Computed values

According to GW (G₀W₀@PBEsol), HfPtS$_{4}$ (#10) has a computed lowest direct band-gap energy E$_{dir}$ of 1.739 eV.
At the PBEsol level, CdHfSb$_{2}$ (#156) shows a computed lowest direct band-gap energy E$_{dir}$ of 0.241 eV.